Simulation summary

Crystal & Space group & System & Method & Remark & Result \\
\hline
Cu interstitial in a-AlN & - & defect charge -1, energetically preferred site of each cell, arithmetic mean over cells & r2SCAN & a learned potential made the glass & Bader charge on the Cu atom -0.78 e; net spin magnetization 0 μB \\
bare (111)-oriented copper surface & - & surface Cu atom (bonded to 9 Cu, and to S of the adsorbate; 0.1 Å above the adsorbate-free surface's top heavy atom) beside intact adsorbed EtSH, θ = 1.14 nm⁻² & r2SCAN on r2SCAN+rVV10 geometries & - & ground-state q$_{Bader}$(Cu) 0.09 e; Bader charge of Cu with the core hole (hole charge included) 0.59 e \\
Cu single atom on suspended monolayer h-BN with a single V_N defect & - & adsorbed from below & r2SCAN+rVV10 & - & Bader charge on the Cu atom -0.09 e; m$_{Hirshfeld}$(Cu) 0.00 μB; net spin magnetization 0 μB; shortest Cu–B distance d$_{min}$ 1.95 angstrom \\
RuTi & Pm-3m, no. 221 & copper diffusing by the vacancy mechanism, substituting for Ti, as a complex with a vacant Ti site & r2SCAN & - & Q$_{B}$(Cu, TS) from Bader charge analysis -0.10 e; magnetic moment of Cu at the transition state 0.0 μB; transition-state relaxation volume -3.9 Å³; minimum Cu-Ru distance at the transition state 2.68 angstrom; minimum Cu-Ti distance at the transition state 2.95 angstrom \\